Formula & Theory & Remark & Result \\
\hline
H on S's site in free-standing monolayer 1T-SnS2 & r2SCAN+rVV10 & - & preferred charge state when the Fermi level lies at the middle of the band gap 1 e \\
Nb_W with an adjacent S vacancy in freestanding single-layer 2H-WS$_2$ & r2SCAN+rVV10 & - & preferred charge state when the Fermi level lies at the middle of the band gap -1 e \\
Sn on Mo's site in free-standing monolayer 2H-MoSe2 & r2SCAN+rVV10 & - & preferred charge state when the Fermi level lies at the middle of the band gap 0.00 e \\
Mg substituting for Ga in free-standing monolayer GaSe & r2SCAN+rVV10 & - & preferred charge state when the Fermi level lies at the middle of the band gap -1 e \\
vacancy of Mo beside O on S's site in free-standing monolayer 2H-MoS2 & dielectric-dependent range-separated hybrid r2SCAN & - & preferred charge state when the Fermi level lies at the middle of the band gap 0.00 e; upper limit of the stable charge-state range 1 e; smallest stable q (signed) -2 e \\
a vacancy of Se in free-standing monolayer WSe2 (2H) under 4% biaxial tension & r2SCAN+rVV10 & - & preferred charge state when the Fermi level lies at the middle of the band gap 0.00 e \\
adatom of Se on the Se face on free-standing monolayer WSSe (Janus 2H) & HSE06 & - & preferred charge state when the Fermi level lies at the middle of the band gap 0.00 e; exclusively stable charge state 0.00 e \\
C_i (intralayer) in free-standing monolayer 1T-PtSe$_2$ & r2SCAN+rVV10 & - & preferred charge state when the Fermi level lies at the middle of the band gap 0.00 e \\
substitutional Bi on the B site (Bi_B) in freestanding monolayer h-BN & dielectric-dependent range-separated hybrid r2SCAN & - & preferred charge state when the Fermi level lies at the middle of the band gap 0.00 e; upper limit of the stable charge-state range 0.00 e; smallest stable q (signed) -1 e \\
a vacancy of Sn in free-standing monolayer 1T-SnSe2 & HSE06 & a charge is only barely stable & preferred charge state when the Fermi level lies at the middle of the band gap 0.00 e; upper limit of the stable charge-state range 2 e; smallest stable q (signed) 0.00 e \\
S_Zr point defect in suspended monolayer 1T-ZrS$_2$ & dielectric-dependent range-separated hybrid r2SCAN & - & preferred charge state when the Fermi level lies at the middle of the band gap 0.00 e; upper limit of the stable charge-state range 2 e; smallest stable q (signed) -2 e \\
F substituting for O in free-standing monolayer SnO & rev-vdW-DF2 & - & preferred charge state when the Fermi level lies at the middle of the band gap 1 e \\
H_S point defect in suspended monolayer 1T-HfS$_2$ & r2SCAN+rVV10 & - & preferred charge state when the Fermi level lies at the middle of the band gap 1 e \\
N replacing one S atom in isolated 1L puckered SnS & HSE06 & - & preferred charge state when the Fermi level lies at the middle of the band gap -1 e; upper limit of the stable charge-state range 1 e; smallest stable q (signed) -1 e \\
Ru on Mo's site in free-standing monolayer 2H-MoTe2 & dielectric-dependent range-separated hybrid r2SCAN & a charge is only barely stable & preferred charge state when the Fermi level lies at the middle of the band gap 0.00 e; upper limit of the stable charge-state range 2 e; smallest stable q (signed) -1 e \\
S on Se's site in free-standing monolayer PdSe2 (pentagonal) & dielectric-dependent range-separated hybrid r2SCAN & - & preferred charge state when the Fermi level lies at the middle of the band gap 0.00 e; exclusively stable charge state 0.00 e \\
Hf_Zr point defect in suspended monolayer 1T-ZrSe$_2$ & rev-vdW-DF2 & - & preferred charge state when the Fermi level lies at the middle of the band gap 0.00 e \\
single OH-for-Se substitution in freestanding 1L InSe & dielectric-dependent range-separated hybrid r2SCAN & - & preferred charge state when the Fermi level lies at the middle of the band gap 1 e; upper limit of the stable charge-state range 1 e; smallest stable q (signed) -1 e \\
single F adatom on a suspended As monolayer with the buckled hexagonal structure & dielectric-dependent range-separated hybrid r2SCAN & - & preferred charge state when the Fermi level lies at the middle of the band gap 0.00 e; upper limit of the stable charge-state range 1 e; smallest stable q (signed) -1 e \\
ZrNCl (β form, freestanding monolayer) with C in place of one Cl atom & r2SCAN+rVV10 & a further charge may be stable & preferred charge state when the Fermi level lies at the middle of the band gap 1 e \\